Computed values

SrFeO2Cl in C2/m, (110) surface, 10.8 Å film by DFT (PBEsol) (remark: not the ground state) -> surface energy γ 0.71 J m⁻²
LuMn2C2 in Fddd, orthorhombic by MACE-MPA-0 (machine-learned potential) -> Debye temperature ΘD from the average sound velocity 369.8 K
La3In4Ge in I4/mcm, tetragonal, neutral indium on the lanthanum site (In_La) (10-fold site), 32-atom cell, chemical potentials of the pure elements by hybrid DFT (HSE06) (remark: doubtful: it includes the strain energy of another functional's geometry) -> energy of formation 2.74 eV
Y8P3Te4Se in R-3m, Lu substituting for Y (next to 3 P and 3 Te), 1 in 16 by hybrid DFT (HSE06) -> density of states within about 0.4 eV of the Fermi energy 0.308 states/eV per atom
Mn5Fe3 in Cmmm by r²SCAN+rVV10 (remark: doubtful: the result may owe much to the strain of another method's geometry) -> density of states within about 0.4 eV of the Fermi energy 0.987 states/eV per atom, spin polarization near EF -12.12 %, maximum local spin moment 3.392 Bohr magnetons
Fe3Se4 in R-3, rhombohedral, aluminum substituting for iron (Al_Fe), substitution level 1/12 by hybrid DFT (HSE06) -> cell spin magnetic moment 25 Bohr magnetons, maximum local spin moment 2.772 Bohr magnetons
Ca2MgAu in P4/mmm, (110) surface, 5.1 Å film by sX-LDA -> computed band gap 0.00 eV
FeCo2AlC in P2/m, monoclinic, molybdenum substituting for iron (Mo_Fe), substitution level 1/6 by DFT (r2SCAN) -> unit-cell parameter a 3.784 angstrom, lattice constant b 3.758 angstrom, lattice parameter c 3.757 angstrom, doped-site bond distance d_avg, averaged over the 2 nearest neighbours 2.009 angstrom, per-atom volume change ΔV/V0 1.507 %
TiPt3CuAg in Pm by r²SCAN+SOC -> computed band gap 0.00 eV
Zr3RuZn2 in P-3m1, trigonal, (10-10)-oriented surface, 15.9-Å-thick slab by SCAN+rVV10 -> WF 3.85 eV
SrIr2Si2 in I4/mmm, tetragonal, (1 0 0)-oriented surface, 12.3-Å-thick slab by DFT (r2SCAN) -> density of states within about 0.2 eV of the Fermi energy 0.463 states/eV per atom
TaVMn2Ir2Al2 in P-4m2 by vdW-DF-cx -> density of states within about 0.4 eV of the Fermi energy 0.320 states/eV per atom